Simulation summary

EV93 run on Al₂Ag₂S₃Te (C2, #5) (remark: doubtful) finished: hole mass (harmonic mean over directions) = 1.605 m_e
HISS run on InAlTe₂ (I222, #23) finished: hole mass (harmonic mean over directions) = 0.294 m_e
DFT-r2SCAN run on ScNa₂SbSe₄ (P2/m, #10) (remark: doubtful) finished: hole mass (harmonic mean over directions) = 0.361 m_e
DFT-PBEsol run on MgCa₂Se₃ (Cc, #9) (remark: doubtful) finished: hole mass (harmonic mean over directions) = 4.341 m_e